Crystal & Space group & System & Functional & Remark & Result & observed \\
\hline
Na$_5$KS$_6$ & #38 & neutral Na vacancy (V$_{Na}$) (site 1 of 3), periodic cell with 36 atoms & LDA & doubtful & net spin moment of the cell 0.165 μB; largest spin moment on one atom 0.015 μB & - \\
AgKBr$_2$ & #164 & - & PBEsol & - & hole mass (harmonic mean over directions) 1.000 m_e & - \\
SrPd2Ge2 & I4/mmm & - & LDA & - & density of states within about 0.4 eV of the Fermi level 0.538 states/eV per atom & - \\
Mo$_5$W$_2$ & #166 & (0001) facet, 19.0 Å slab & PBE & - & work function 3.96 eV & - \\
SiO2 & Pna21 & (100) surface, 10.3 Å film & PBEsol & - & electron affinity 4.74 eV & SiO2 (amorphous): electron affinity = 0.9 eV (300 K, approximate) \\
GaInN$_2$ & #156 & (11-20) facet, 6.7 Å slab & PET-MAD-S 1.6 (machine-learned potential) & - & surface energy 1.41 J/m² & - \\
cubic Ti$_2$C & - & (001) facet, 4.3 Å slab & PBEsol & doubtful: the gap is so narrow that the bands may be crossed or inverted & computed band gap 0.02 eV & - \\
ceria (CeO$_2$) & - & (111) facet, 9.5 Å slab & PBEsol & doubtful: it includes the strain energy of another functional's geometry & surface energy 0.87 J/m² & CeO2 (Fm-3m): mean surface energy = 1.16 J/m² (surface enthalpy, anhydrous surface, averaged over facets, calorimetry on nanoparticles) \\
Zn3STe2 & P3m1 & (11-20) surface, 4.1 Å film & HSE06@PBE & - & computed band gap 3.47 eV & - \\
Mg$_6$Zn$_2$BN & #123 & neutral B-on-Zn antisite, 40-atom supercell & PBE & - & mean outward shift of the defect site's first shell of neighbours -0.147 Å; largest shift of a host atom 0.645 Å & - \\
Ga$_3$Al$_3$As$_3$Bi$_2$Sb & #8 & - & PBE & - & computed band gap 0.00 eV & - \\
B$_2$Te$_5$ & #87 & (100) facet, 3.8 Å slab & r²SCAN & doubtful: the cell's symmetry or starting geometry may have kept it from a lower structure & mean distance to the nearest neighbour 2.380 Å; distance between the film's outermost nuclei 2.403 Å & - \\